Calculated properties

formula & symmetry & case & theory & remark & result \\
\hline
CaIrO$_3$ & Pnma, orthorhombic & - & r2SCAN & - & Ir magnetic moment 0.46 μ_B \\
Na$_3$As(0001) surface & P6$_3$/mmc, hexagonal & terminated by Na over NaAs, from the bulk band edges & r2SCAN & - & ionization potential 2.78 eV \\
Ru5Al4Ge & P4/mmm & (101) surface, ending in RuAl over RuAl and RuGe & r2SCAN & - & work function φ 4.00 eV \\
SrCrF$_6$(11$\bar{1}$) surface & C2/m, monoclinic & terminated by 2 F over SrCrF$_2$ & r²SCAN+U & - & occupied surface-state energy relative to the VBM 0.15 eV; directionally averaged tensile surface stress 1.3 N/m \\
Mg$_{0.125}$Ni$_{0.875}$WO$_4$ & P2/c, monoclinic & random mixed crystal & r²SCAN+U & - & site-averaged size of the atomic-sphere spin moment on nickel 1.71 μ_B \\
double perovskite Ba$_2$InTaO$_6$ & - & Ta$_{In}$ & DD-RSH-CAM & further charges may be stable & (2+/+) CTL above the VBM 5.36 eV; (2+/+) CTL below the CBM 1.79 eV; (+/0) CTL above the VBM 5.63 eV; (+/0) CTL below the CBM 1.53 eV; (0/-) CTL above the VBM 5.75 eV; (0/-) CTL below the CBM 1.41 eV \\
AlB$_2$ & P6/mmm, hexagonal & dilute-limit Ga incorporation & r2SCAN & it replaces Al; with a chemical potential of 0.0 eV for the replaced atom & E$_{sol}$ relative to the pure solute element 1.56 eV \\
monoclinic HfO$_2$ & - & V$_{Hf}$-mediated La$_{Hf}$ diffusion, -5 charge state & RPA+ on HSE06's orbitals & this method missed its lab check & migration energy along the [0 0 1] direction 3.13 eV \\
MnAl$_2$Si(10$\bar{1}$0) surface & P6$_3$/mmc, hexagonal & terminated by a half layer of Si over MnAl$_2$ & r2SCAN & - & shift of the outer Si atoms toward the vacuum, relative to the slab midplane 0.02 angstrom \\
Fr$_2$ZrW$_3$O$_{12}$ & C2, monoclinic & F$_{O}$, 4c site (0.13, 0.33, 0.06), most favorable growth conditions for this defect & r²SCAN with HSE06 band edges & further charges may be stable & E$_{form}$ at the VBM (q = +1) -3.28 eV \\
BaSc2Bi2S & P4/mmm & (100) surface, ending in half a plane of ScBi2 over BaScS & r²SCAN+rVV10 & - & shift of the outer Sc atoms toward the vacuum, relative to the slab midplane -0.16 angstrom; shift of the outer Bi atoms toward the vacuum, relative to the slab midplane -0.32 angstrom \\
Sr3Hf2O7 & Ccce & (110) surface, ending in O (out of SrO2) over SrO (out of SrO2) and HfO, from the bulk band edges & r2SCAN & - & ionization potential 5.81 eV \\
orthorhombic YF$_3$ & - & - & r2SCAN & - & calculated VBM–CBM gap 8.67 eV \\
Cu2HgGeTe2Se2 & C2 & Al on Ge's site, in the growth that favours it most & r²SCAN+rVV10 with HSE06 band edges & - & E$_{form}$ at the VBM (q = 0) 0.75 eV; E$_{form}$ at the VBM (q = -1) 0.81 eV \\
RbNdW$_2$O$_8$(20$\bar{1}$) surface & C2/c, monoclinic & terminated by O (out of 3 O) over 2 O (out of 3 O), W, O, RbNd, O, W, 3 O, 3 O and W, from the bulk band edges & r2SCAN & 4f levels left out & ionization potential 6.91 eV \\
Ti2NbSi6 & C222 & (001) surface, ending in TiSi2 over NbSi2 & r2SCAN & - & E$_{surf}$ 2.07 J/m2 \\